Simulation summary

When Ge2BiSb3S8 (space group Cm) is calculated with LDA (remark: doubtful: it includes the strain energy of another functional's geometry), the enthalpy of formation is -0.32 eV/atom.
We ran PW91 on NbSr<sub>3</sub>LiO<sub>6</sub> (space group R-3c) and found that its enthalpy of formation is -3.03 eV/atom.
We ran rev-vdW-DF2 on LiPO<sub>2</sub> (space group P4mm) and found that its enthalpy of formation is -1.49 eV/atom.
When InAl<sub>3</sub>Mg<sub>10</sub> (space group Cm) is calculated with GGA-PBEsol (remark: doubtful: it includes the strain energy of another functional's geometry), the enthalpy of formation is -0.01 eV/atom.